Crystal; Space group; Theory; Result
WCa2O5; No. 5; r²SCAN; "density of states effective mass for electrons 4.4 m_0; electron effective density of states (Nc) at room temperature 2.3e+20 per cm³; energy separation between the two lowest conduction bands 0.23 eV; effective hole mass 2.7 m_0; hole DOS effective mass 4.4 m_0; effective density of states in the valence band at room temperature 2.3e+20 per cm³"
Mo4Sm2O15; No. 2; r²SCAN; "density of states effective mass for electrons 8.3 m_0; electron effective density of states (Nc) at room temperature 6e+20 per cm³; energy separation between the two lowest conduction bands 0.28 eV; effective hole mass 30 m_0; hole DOS effective mass 13 m_0; effective density of states in the valence band at room temperature 1.1e+21 per cm³"
Ba2TeI2; P-3m1; r²SCAN+rVV10; "density of states effective mass for electrons 1.3 m_0; electron effective density of states (Nc) at room temperature 3.6e+19 per cm³; energy separation between the two lowest conduction bands 1.61 eV; effective hole mass 1.5 m_0; hole DOS effective mass 1.4 m_0; effective density of states in the valence band at room temperature 3.9e+19 per cm³"
Fe3(SO4)4·2H2O; No. 14; r²SCAN+U; "density of states effective mass for electrons 28 m_0; electron effective density of states (Nc) at room temperature 3.7e+21 per cm³; energy distance to the next-lowest conduction band with the same spin orientation 0.00 eV; hole DOS effective mass 22 m_0; effective density of states in the valence band at room temperature 2.6e+21 per cm³; ΔE to next VB (same spin) 0.00 eV"
AlTl2RbF6; No. 166; r²SCAN; "density of states effective mass for electrons 1.3 m_0; electron effective density of states (Nc) at room temperature 3.7e+19 per cm³; energy separation between the two lowest conduction bands 0.65 eV; effective hole mass 1.8 m_0; hole DOS effective mass 9.9 m_0; effective density of states in the valence band at room temperature 7.8e+20 per cm³"
Na3Ag3NiF8; R-3m; r²SCAN+U; "density of states effective mass for electrons 0.48 m_0; electron effective density of states (Nc) at room temperature 8.4e+18 per cm³; energy distance to the next-lowest conduction band with the same spin orientation 2.33 eV; exchange splitting between the conduction band minima of the two spin channels 0.02 eV; effective hole mass 11 m_0; hole DOS effective mass 9.1 m_0"
PbAc2At2; No. 166; r²SCAN+rVV10; "density of states effective mass for electrons 1.9 m_0; electron effective density of states (Nc) at room temperature 6.4e+19 per cm³; energy separation between the two lowest conduction bands 1.48 eV; effective hole mass 1.4 m_0; hole DOS effective mass 3.4 m_0; effective density of states in the valence band at room temperature 1.6e+20 per cm³"
Rb2SnO3; Cmcm; r²SCAN; "density of states effective mass for electrons 0.41 m_0; electron effective density of states (Nc) at room temperature 6.6e+18 per cm³; energy separation between the two lowest conduction bands 2.88 eV; effective hole mass 4.3 m_0; hole DOS effective mass 5.5 m_0; effective density of states in the valence band at room temperature 3.2e+20 per cm³"
CrRbCl3; No. 15; r²SCAN+U+rVV10; "density of states effective mass for electrons 8.3 m_0; electron effective density of states (Nc) at room temperature 6e+20 per cm³; energy distance to the next-lowest conduction band with the same spin orientation 0.00 eV; exchange splitting between the conduction band minima of the two spin channels 0.03 eV; effective hole mass 12 m_0; hole DOS effective mass 7.6 m_0"
gallium orthoarsenate; No. 82; r²SCAN; "density of states effective mass for electrons 0.50 m_0; electron effective density of states (Nc) at room temperature 9e+18 per cm³; energy separation between the two lowest conduction bands 4.36 eV; effective hole mass 7.4 m_0; hole DOS effective mass 15 m_0; effective density of states in the valence band at room temperature 1.4e+21 per cm³"
Ga3O7As; No. 160; r²SCAN; "density of states effective mass for electrons 0.30 m_0; electron effective density of states (Nc) at room temperature 4.2e+18 per cm³; energy separation between the two lowest conduction bands 3.49 eV; effective hole mass 5.6 m_0; hole DOS effective mass 12 m_0; effective density of states in the valence band at room temperature 9.9e+20 per cm³"
AgYCaTe3; No. 12; r²SCAN+rVV10; "density of states effective mass for electrons 0.42 m_0; electron effective density of states (Nc) at room temperature 6.8e+18 per cm³; energy separation between the two lowest conduction bands 0.53 eV; effective hole mass 0.37 m_0; hole DOS effective mass 0.59 m_0; effective density of states in the valence band at room temperature 1.1e+19 per cm³"
PuCe2N4; No. 55; r²SCAN; "density of states effective mass for electrons 4.0 m_0; electron effective density of states (Nc) at room temperature 2e+20 per cm³; energy distance to the next-lowest conduction band with the same spin orientation 0.00 eV; exchange splitting between the conduction band minima of the two spin channels 0.13 eV; effective hole mass 2.4 m_0; hole DOS effective mass 5.3 m_0"
Na3FeO3; P21/c; r²SCAN+U; "density of states effective mass for electrons 0.55 m_0; electron effective density of states (Nc) at room temperature 1e+19 per cm³; energy distance to the next-lowest conduction band with the same spin orientation 0.42 eV; effective hole mass 18 m_0; hole DOS effective mass 16 m_0; effective density of states in the valence band at room temperature 1.6e+21 per cm³"
C8H14CdO12; No. 2; r²SCAN+rVV10; "density of states effective mass for electrons 6.0 m_0; electron effective density of states (Nc) at room temperature 3.7e+20 per cm³; energy separation between the two lowest conduction bands 0.26 eV; effective hole mass 9.1 m_0; hole DOS effective mass 7.2 m_0; effective density of states in the valence band at room temperature 4.9e+20 per cm³"
InAuGeSe3; No. 63; r²SCAN; "density of states effective mass for electrons 0.32 m_0; electron effective density of states (Nc) at room temperature 4.5e+18 per cm³; energy separation between the two lowest conduction bands 0.29 eV; effective hole mass 0.54 m_0; hole DOS effective mass 0.94 m_0; effective density of states in the valence band at room temperature 2.3e+19 per cm³"
ordered In0.25Ga0.75Se; No. 186; r²SCAN+rVV10; "density of states effective mass for electrons 0.14 m_0; electron effective density of states (Nc) at room temperature 1.3e+18 per cm³; energy separation between the two lowest conduction bands 0.25 eV; effective hole mass 0.38 m_0; hole DOS effective mass 0.83 m_0; effective density of states in the valence band at room temperature 1.9e+19 per cm³"
NbPbCsS4; No. 11; r²SCAN+rVV10; "density of states effective mass for electrons 4.8 m_0; electron effective density of states (Nc) at room temperature 2.7e+20 per cm³; energy separation between the two lowest conduction bands 0.00 eV; effective hole mass 1.3 m_0; hole DOS effective mass 2.1 m_0; effective density of states in the valence band at room temperature 7.4e+19 per cm³"
SrCaNBr; R3m; r²SCAN; "density of states effective mass for electrons 1.4 m_0; electron effective density of states (Nc) at room temperature 4.1e+19 per cm³; energy separation between the two lowest conduction bands 1.60 eV; effective hole mass 12 m_0; hole DOS effective mass 24 m_0; effective density of states in the valence band at room temperature 2.9e+21 per cm³"
VAl3Mg2S8; No. 166; r²SCAN; "density of states effective mass for electrons 6.3 m_0; electron effective density of states (Nc) at room temperature 4e+20 per cm³; energy distance to the next-lowest conduction band with the same spin orientation 0.96 eV; effective hole mass 9.4 m_0; hole DOS effective mass 7.3 m_0; effective density of states in the valence band at room temperature 4.9e+20 per cm³"
GaCdPS; No. 160; r²SCAN; "density of states effective mass for electrons 0.13 m_0; electron effective density of states (Nc) at room temperature 1.2e+18 per cm³; energy separation between the two lowest conduction bands 0.88 eV; effective hole mass 0.48 m_0; hole DOS effective mass 1.2 m_0; effective density of states in the valence band at room temperature 3.1e+19 per cm³"
RbLiB2Br8; R-3; r²SCAN+rVV10; "density of states effective mass for electrons 5.9 m_0; electron effective density of states (Nc) at room temperature 3.6e+20 per cm³; energy separation between the two lowest conduction bands 0.00 eV; effective hole mass 4.6 m_0; hole DOS effective mass 12 m_0; effective density of states in the valence band at room temperature 1.1e+21 per cm³"
Zn2Ge2As3P; C2; r²SCAN; "density of states effective mass for electrons 0.080 m_0; electron effective density of states (Nc) at room temperature 5.7e+17 per cm³; energy separation between the two lowest conduction bands 0.51 eV; effective hole mass 0.34 m_0; hole DOS effective mass 0.45 m_0; effective density of states in the valence band at room temperature 7.5e+18 per cm³"
YCmS3; No. 63; r²SCAN; "density of states effective mass for electrons 0.63 m_0; electron effective density of states (Nc) at room temperature 1.3e+19 per cm³; energy distance to the next-lowest conduction band with the same spin orientation 0.58 eV; effective hole mass 0.76 m_0; hole DOS effective mass 0.92 m_0; effective density of states in the valence band at room temperature 2.2e+19 per cm³"